DFT results

Crystal, Space group, System, Functional, Result
orthorhombic CaPbO3 (100), -, "outermost layer 2 O, subsurface CaO", r²SCAN, "shift of the outer O atoms toward the vacuum, relative to the slab midplane -0.26 angstrom"
AgIrF6, R-3, "(10-14) surface, ending in F over F", r²SCAN, "shift of the outer F atoms toward the vacuum, relative to the slab midplane 0.07 angstrom"
tetragonal TlGaTe2 (100), I4/mcm, "outermost layer Te, subsurface TlGa", r²SCAN+rVV10, "shift of the outer Te atoms toward the vacuum, relative to the slab midplane 0.01 angstrom"
cubic CoSbS (100), P2_13, "outermost layer SbS, subsurface Co", r²SCAN, "shift of the outer S atoms toward the vacuum, relative to the slab midplane -0.17 angstrom; shift of the outer Sb atoms toward the vacuum, relative to the slab midplane 0.02 angstrom"
CaAgBi, P63mc, "(10-10) surface, ending in AgBi over 2 Ca", r²SCAN+rVV10, "shift of the outer Ag atoms toward the vacuum, relative to the slab midplane -0.17 angstrom; shift of the outer Bi atoms toward the vacuum, relative to the slab midplane 0.10 angstrom"
rhombohedral K3Mn2O8 (10-11), R-3m, "outermost layer a half layer of K, subsurface K and O", r²SCAN, "shift of the outer K atoms toward the vacuum, relative to the slab midplane -0.51 angstrom"
orthorhombic BaRh2In5 (010), Immm, "outermost layer 2 In, subsurface BaRh2In", r²SCAN, "shift of the outer In atoms toward the vacuum, relative to the slab midplane -0.12 angstrom"
monoclinic Y3Se4 (100), C2/m, "outermost layer a half layer of Y, subsurface 2 Se", r²SCAN+rVV10, "shift of the outer Y atoms toward the vacuum, relative to the slab midplane -0.46 angstrom"
MgZn3Se4, I-42m, "(102) surface, ending in MgZn3Se4 over MgZn3Se4", r²SCAN, "shift of the outer Se atoms toward the vacuum, relative to the slab midplane 0.15 angstrom; shift of the outer Zn atoms toward the vacuum, relative to the slab midplane -0.50 angstrom; shift of the outer Mg atoms toward the vacuum, relative to the slab midplane -0.42 angstrom"
orthorhombic Ta3SiN (130), Cmcm, "outermost layer Si, subsurface Ta", r²SCAN, "shift of the outer Si atoms toward the vacuum, relative to the slab midplane 0.09 angstrom"
orthorhombic Ba2GaSbS5 (010), Pnma, "outermost layer Ba, subsurface S", r²SCAN+rVV10, "shift of the outer Ba atoms toward the vacuum, relative to the slab midplane -0.39 angstrom"
triclinic BiMgO(AsO4), P-1, "(010) slab, outermost layer O, subsurface As", r²SCAN, "shift of the outer O atoms toward the vacuum, relative to the slab midplane -0.37 angstrom"
PtGaO2, R-3m, "(10-11) surface, ending in half a plane of Pt over O", r²SCAN, "shift of the outer Pt atoms toward the vacuum, relative to the slab midplane -0.54 angstrom"
tetragonal Rb2KNiF6 (101), I4/mmm, "outermost layer a half layer of K, subsurface Rb", r²SCAN+U, "shift of the outer K atoms toward the vacuum, relative to the slab midplane 0.05 angstrom"
orthorhombic SrCaCrF7 (100), Pnma, "outermost layer F, subsurface CaF4", r²SCAN+U, "shift of the outer F atoms toward the vacuum, relative to the slab midplane 0.07 angstrom"
monoclinic Y6GaTe5 (131), C2/m, "outermost layer Y, subsurface Y4GaTe5", r²SCAN+rVV10, "shift of the outer Y atoms toward the vacuum, relative to the slab midplane -0.50 angstrom"
Bi4Ta2O11, P-1, "(010) surface, ending in BiO over O", r²SCAN, "shift of the outer O atoms toward the vacuum, relative to the slab midplane -0.07 angstrom; shift of the outer Bi atoms toward the vacuum, relative to the slab midplane -0.27 angstrom"
C6H8CdN10O4, C2/c, "(11-1) surface, ending in H (out of NH) over H (out of CH), N (out of ON), Cd, O (out of ON), C (out of CH), CO, N (out of NH) and NH2", r²SCAN+rVV10, "shift of the outer H atoms toward the vacuum, relative to the slab midplane -1.86 angstrom"
orthorhombic Ba3O (021), Cmme, "outermost layer Ba, subsurface Ba and Ba", r²SCAN+rVV10, "shift of the outer Ba atoms toward the vacuum, relative to the slab midplane 0.02 angstrom"
orthorhombic Na2PtSe2 (010), Cmc2_1, "outermost layer Se, subsurface Na", r²SCAN, "shift of the outer Se atoms toward the vacuum, relative to the slab midplane 0.21 angstrom"
rhombohedral ordered Sc2ZnIn0.5Ga0.5 (11-20), R-3m, "outermost layer Sc4Zn2InGa, subsurface Sc4Zn2InGa", r²SCAN, "shift of the outer Zn atoms toward the vacuum, relative to the slab midplane -0.08 angstrom; shift of the outer In atoms toward the vacuum, relative to the slab midplane 0.28 angstrom; shift of the outer Ga atoms toward the vacuum, relative to the slab midplane -0.06 angstrom"
orthorhombic ZnSeO3 (010), Pbca, "outermost layer O, subsurface ZnO", r²SCAN, "shift of the outer O atoms toward the vacuum, relative to the slab midplane 0.07 angstrom"
Y5Rh4Ir, P4/mmm, "(110) surface, ending in Y5Rh4Ir over Y5Rh4Ir", r²SCAN, "shift of the outer Y atoms toward the vacuum, relative to the slab midplane 0.06 angstrom; shift of the outer Rh atoms toward the vacuum, relative to the slab midplane -0.21 angstrom; shift of the outer Ir atoms toward the vacuum, relative to the slab midplane -0.18 angstrom"
rocksalt SnP (110), Fm-3m, "outermost layer a half layer of SnP, subsurface SnP", r²SCAN, "shift of the outer Sn atoms toward the vacuum, relative to the slab midplane -0.21 angstrom; shift of the outer P atoms toward the vacuum, relative to the slab midplane 0.03 angstrom"
Cs4Re6(CN)4S9, P-1, "(01-1) surface, ending in N over N and Cs", r²SCAN+rVV10, "shift of the outer N atoms toward the vacuum, relative to the slab midplane -0.17 angstrom"
LuCuAs2, P4/nmm, "(102) surface, ending in CuAs over Lu", r²SCAN, "shift of the outer Cu atoms toward the vacuum, relative to the slab midplane -0.35 angstrom; shift of the outer As atoms toward the vacuum, relative to the slab midplane 0.07 angstrom"
Ti3V2O9, C2/c, "(100) surface, ending in O over Ti", r²SCAN+U, "shift of the outer O atoms toward the vacuum, relative to the slab midplane 0.37 angstrom"
NaVSe2, R-3m, "(10-14) surface, ending in Se over NaV", r²SCAN, "shift of the outer Se atoms toward the vacuum, relative to the slab midplane 0.17 angstrom"
antiperovskite Ti3AlN (111), -, "outermost layer a half layer of N, subsurface Ti3Al", r²SCAN, "shift of the outer N atoms toward the vacuum, relative to the slab midplane -0.29 angstrom"
Pd5Ge, C2/m, "(110) surface, ending in Pd over Pd and Ge", r²SCAN, "shift of the outer Pd atoms toward the vacuum, relative to the slab midplane -0.17 angstrom"
diamond cubic Sn (111), -, "outermost layer Sn, subsurface Sn", r²SCAN, "shift of the outer Sn atoms toward the vacuum, relative to the slab midplane 0.04 angstrom"
VIrGe, F-43m, "(100) surface, ending in half a plane of Ir over VGe", r²SCAN, "shift of the outer Ir atoms toward the vacuum, relative to the slab midplane -0.30 angstrom"